Calculated properties

Na<sub>2</sub>ZnGeO<sub>4</sub> (space group #82) / the study of doping limits (r2SCAN, against HSE06's band edges) / p-type doping limit above the valence-band top: 1.47 eV / n-type doping limit below the conduction-band bottom: -0.09 eV
GdSnI8O23Cl (space group P1) / r2SCAN+rVV10 / density: 5.05 g/cm³ / energy above competing phases: 49 meV/atom / cohesive energy: 3.24 eV/atom
rhombohedral LaAlO3 (space group R-3c) / HSE06 / static dielectric constant: 26.2 [experiment: static permittivity 23.4 (single crystal, microwave)]
Na<sub>4</sub>Ga<sub>3</sub>Ge<sub>3</sub>O<sub>12</sub>(OH) (space group #161), gap: HSE06, wavelength: 589, thickness: 500 / r2SCAN with independent particles and HSE06's gap, at 589 nm / refractive index at 589 nm, if that lies below the direct gap: 1.58 / birefringence at 589 nm, if that lies below the direct gap: 0.001